Measurements on In0.25Ga0.75As (alloy, F-43m) find a band gap of 1.18 eV (film, strained on GaAs, optical measurement). HSE06 gives InGa3As4 [P3m1, trigonal] a theoretical bandgap energy of 0.5 eV.